At the hybrid DFT (HSE06) level, Sr₃Ge₂As₄ in C2/c shows a calculated least direct gap of 1.26 eV and a calculated band gap with spin-orbit coupling of 1.24 eV.
According to hybrid DFT (HSE06), Ba₃Ho₄O₉ in R32 (remark: 4f levels left out) has a calculated least direct gap of 4.77 eV.
At the hybrid DFT (HSE06) level, Ag2HgGeSeS3 in Cm shows a calculated least direct gap of 1.10 eV.
At the hybrid DFT (HSE06) level, Mg₂Ti₃O₈ in P6₃mc shows a calculated least direct gap of 4.57 eV, a density of 3.77 g/cm³ and an energy above competing phases of 48 meV/atom.
According to hybrid DFT (HSE06), MgGeF₆ in R3̄ has a calculated least direct gap of 8.73 eV.
At the hybrid DFT (HSE06) level, Pb₂O₃ in P2₁/c shows a calculated least direct gap of 2.18 eV.
According to hybrid DFT (HSE06), K₂B₂S₇ in C2/c has a calculated least direct gap of 3.85 eV.
According to hybrid DFT (HSE06), AgCuCdSnSe₄ in I4̄ has a calculated least direct gap of 0.72 eV and a calculated band gap with spin-orbit coupling of 0.66 eV.
According to hybrid DFT (HSE06), HfSiO₄ in I4₁/amd has a calculated least direct gap of 7.61 eV, a density of 6.94 g/cm³ and an energy above competing phases of -22 meV/atom. Experimentally, HfSiO4 (I41/amd) has a density of 6.95 g/cm³ (zircon type (hafnon), synthetic).
At the hybrid DFT (HSE06) level, CsLiUF₈ in I4̄ shows a calculated least direct gap of 4.56 eV.
At the hybrid DFT (HSE06) level, LiScO₂ in I4₁/amd shows a calculated least direct gap of 5.86 eV, a density of 3.43 g/cm³ and an energy above competing phases of -62 meV/atom.
At the hybrid DFT (HSE06) level, AgTaWO6 in R3 shows a calculated least direct gap of 3.21 eV.
At the hybrid DFT (HSE06) level, BaCa₂MgSi₂O₈ in P3̄ shows a calculated least direct gap of 7.07 eV.
At the hybrid DFT (HSE06) level, AgBiS₂ in R3̄m shows a calculated least direct gap of 1.84 eV and a calculated band gap with spin-orbit coupling of 0.64 eV. In the lab, AgBiS2 (phase not stated) shows a band gap of 0.9 eV (reflectivity).
According to hybrid DFT (HSE06), CdZnS₂ in P4̄m2 has a calculated least direct gap of 2.54 eV.
At the hybrid DFT (HSE06) level, Rb₂TiTeO₆ in R3 shows a calculated least direct gap of 4.00 eV, a calculated band gap with spin-orbit coupling of 4.00 eV, a density of 4.59 g/cm³ and an energy above competing phases of 16 meV/atom.
At the DFT (r2SCAN) level, Gd₅Ru₂O₁₂ in C2/m shows a calculated least direct gap of 1.20 eV.
At the hybrid DFT (HSE06) level, CoNbO₄ in C2/m shows a calculated least direct gap of 3.36 eV.
According to hybrid DFT (HSE06), KSr₄(BO₃)₃ in Ama2 has a calculated least direct gap of 6.02 eV and a calculated band gap with spin-orbit coupling of 6.00 eV. Experimentally, it has an optical gap of 3.91 eV (powder, 298 K, diffuse reflectance).
According to hybrid DFT (HSE06), Cu₃SnP₇ in P2₁/m has a calculated least direct gap of 1.23 eV.
At the hybrid DFT (HSE06) level, sphalerite (ZnS) shows a calculated least direct gap of 3.43 eV. When it is measured, the band gap is 3.68 eV (cubic, 298 K).
At the HSEsol level, Lu₈CoGe₃O₂₀ in P1 shows a calculated least direct gap of 3.15 eV, a density of 7.86 g/cm³ and an energy above competing phases of 59 meV/atom.
At the hybrid DFT (HSE06) level, PbErCuSe₃ in Pnma (remark: 4f levels left out) shows a calculated least direct gap of 2.16 eV.
According to hybrid DFT (HSE06), PdSi₇O₁₆ in C2 has a calculated least direct gap of 1.79 eV.